## α-cesium antimony chloride (space group P$\bar{3}$m1)
DFT-PBE results
E$_{form}$: -1.5 eV per atom

## LiNdMnGe2 (space group I-4m2)
DFT-r2SCAN results
remark: 4f levels left out
calculated band gap: 0.0 eV

## Ba2Eu2P2O (space group I4/mmm)
r2SCAN+rVV10 results
remark: the magnetic order is undecided
maximum local magnetic moment: 6.58 μB
J$_s$: 0.86 T
magnitude of the spin polarization at the Fermi level: 66 %
energy of the lowest non-ferromagnetic order relative to the ferromagnetic state: 0.0 meV per magnetic atom

## monoclinic rubidium iron oxide (Rb$_2$FeO$_3$) (space group C2/m)
r2SCAN+U results
maximum local magnetic moment: 3.01 μB
J$_s$: 0.00 T
energy of the lowest non-ferromagnetic order relative to the ferromagnetic state: -83 meV per magnetic atom

## B3O4Cl (space group P21), no spin
r2SCAN+rVV10 results
calculated E$_g$^dir: 6.86 eV

## tetragonal silver bismuth tungstate (space group I$\bar{4}$)
DFT-r2SCAN results
volumetric mass density: 8.34 g/cm^3
ΔE vs. competing phases: 11 meV/atom
atomization energy per atom: 5.52 eV per atom

## tetragonal ClCr$_2$CuSe$_2$Te (space group P4$_1$)
DFT-r2SCAN results
E$_{form}$: -0.7 eV per atom

## orthorhombic K-Li-Sc-Bi compound K$_2$LiScBi$_2$ (space group Ibam)
DFT-PBE results
net magnetization: 0.0 μB per atom

## AgMgGaF6 (space group Imma)
DFT-HSE06 results
calculated E$_g$^dir: 4.88 eV

## RbBF4 (space group F-43m)
DFT-r2SCAN results
volumetric mass density: 2.60 g/cm^3
atomization energy per atom: 4.91 eV per atom

## KPdCrF6 (space group C2)
r2SCAN+U results
E$_{form}$: -2.5 eV per atom

## trigonal thallium hafnium fluoride (Tl$_2$HfF$_6$) (space group P$\bar{3}$m1)
r2SCAN+rVV10 results
cell volume per atom: 17 A^3/atom